{"formula": "SnNb2Ba3O9", "sg": "#164", "case": "-1% isotropic strain within the (10-10) plane", "xc": "SevenNet-0 (machine-learned potential)", "total energy per atom referenced to zero strain [meV/atom]": 2.186, "mean in-plane stress (negative in compression) [GPa]": -2.411}